DFT results

Task: estimate the LAK result for CoInSn (P4mm) (at 4 GPa).
Answer: total magnetic moment per atom 0.3 μB/atom